| formula | space group | method | formation enthalpy [eV atom⁻¹] |
|---|---|---|---|
| ScCdPt$_4$ | F$\bar{4}$3m | HSE06 | -0.80 |